Simulation summary

formula, symmetry, system, theory, remark, result
TaSn3S8, #12, "2D form, 2-layer stack", r²SCAN, -, density of states within about 0.2 eV of the Fermi level 0.142 states/eV per atom
Rh2NiGe, #225, -, SOGGA, -, density of states within about 0.2 eV of the Fermi level 1.201 states/eV per atom; mean Fermi velocity 2.029 10⁵ m/s; spin polarisation near the Fermi level -59.35 %; largest spin moment on one atom 0.542 μB
(11-20)-oriented Nb4GeC2Sb surface, #187, slab thickness = 8.2 Å, r²SCAN, -, density of states within about 0.2 eV of the Fermi level 0.662 states/eV per atom
PtGaSi, P4/nmm, -, r2SCAN+rVV10, -, density of states within about 0.2 eV of the Fermi level 0.349 states/eV per atom
RhPtPd4, -, "(001) film, about 13 Å thick (on the ordered crystal's own axes), with Ag for the outermost Pd", vdW-DF-C09, -, density of states within about 0.2 eV of the Fermi level 1.862 states/eV per atom; spin polarisation near the Fermi level -3.50 %; largest spin moment on one atom 0.718 μB
(010)-oriented In4Bi surface, #12, slab thickness = 9.4 Å, WC, -, density of states within about 0.2 eV of the Fermi level 0.509 states/eV per atom
Fe3Co4, -, "(001) film, about 10 Å thick ({100} on the underlying cubic axes), with Mn for the outermost Co", WC, -, density of states within about 0.2 eV of the Fermi level 0.495 states/eV per atom; spin polarisation near the Fermi level -27.17 %; largest spin moment on one atom 3.885 μB
(010)-oriented Hf6CN5 surface, #65, slab thickness = 6.8 Å, r2SCAN+rVV10+SOC, doubtful, density of states within about 0.2 eV of the Fermi level 0.215 states/eV per atom
(10-11)-oriented Co2Cu2Al surface, #166, slab thickness = 4.4 Å, HSE, -, density of states within about 0.2 eV of the Fermi level 0.246 states/eV per atom; spin polarisation near the Fermi level 6.63 %; largest spin moment on one atom 1.968 μB
ordered TiSnS0.5Se3.5, #8, "2D form, 1 ML", LDA, -, density of states within about 0.2 eV of the Fermi level 0.206 states/eV per atom
Ni2AuAgSn4, C2/m, "(010) surface, 6.1 Å film", LDA, -, density of states within about 0.2 eV of the Fermi level 0.532 states/eV per atom
MnIr4, #87, -, HISS, not the ground state, density of states within about 0.2 eV of the Fermi level 0.547 states/eV per atom; spin polarisation near the Fermi level 17.67 %; largest spin moment on one atom 4.235 μB